Computed values

formula, space group, case, theory, remark, result
monoclinic Li3BO3, "P2_1/c, no. 14", n-type carriers, r²SCAN + spin-orbit coupling, -, Seebeck coefficient S at T = 600 K and doping concentration 1e+21 cm⁻³ -46 μV/K
monoclinic CuAs3O8, "C2/m, no. 12", p-type conduction, HSE06 + spin-orbit coupling, "The holes are so heavy that they may hop rather than move in bands, which the calculation assumes", Seebeck coefficient S at T = 600 K and doping concentration 1e+18 cm⁻³ 786 μV/K; Seebeck coefficient S at T = 600 K and doping concentration 1e+19 cm⁻³ 611 μV/K; Seebeck coefficient S at T = 600 K and doping concentration 1e+20 cm⁻³ 413 μV/K; Seebeck coefficient S at T = 600 K and doping concentration 1e+21 cm⁻³ 210 μV/K
monoclinic ordered GeTe0.8Se0.2, "C2/m, no. 12", n-type carriers, HSE06 + spin-orbit coupling, -, Seebeck coefficient S at T = 600 K and doping concentration 1e+21 cm⁻³ -126 μV/K
monoclinic Cs2H6TeO6Cl2, "P2_1/c, no. 14", n-type carriers, HSE06 + spin-orbit coupling, -, Seebeck coefficient S at T = 600 K and doping concentration 1e+21 cm⁻³ -35 μV/K